- orthorhombic Sr₃SSe₂ in Immm: DFT-PBEsol (remark: without LO-TO splitting) highest zone-center phonon 203 cm-1